Computed values

formula, system, theory, remark, activation barrier from the adsorbed reactant [eV]
the reaction AlH(CH3)2* → AlH(CH3)* + CH3* on Al-terminated γ-TiAl(110) precovered with 8.8 Cl per nm², 1.37 nm² cell, optB88-vdW//rev-vdW-DF2, "the same calculation in rev-vdW-DF2 missed its lab check on clean surfaces' barriers; the surface itself rearranges; the layer rearranges into a lower form than its reference; it may split as it lands; the layer has a lower arrangement that the search missed; counts from the reactant's rearranged layer; the top may be too high, as its layer is in a higher form than the reactant's; the search may have missed a lower arrangement of the layer; may include a further rebuilding of the surface; the layer is metastable", 0.79